DFT results

Within r²SCAN, an In atom (with a share of the trapped electrons; neighbours O at 2.09, 2.13, 2.18 and 2.42 Å; nearest metal Zn at 2.67 Å; 1.81 Å from the defect) at an O vacancy (charge 0; the missing O was bonded to 2 In, 1 Ga and 1 Zn; nearest metals In at 1.8 Å, Zn at 1.9 Å, Ga at 2.2 Å, In at 2.7 Å and Zn at 3.2 Å) in InGaZnO4 in the amorphous state (remark: a learned potential made the glass) is found to have a change in atomic-sphere s occupancy Δns (same atom, with the defect minus without) of 0.14.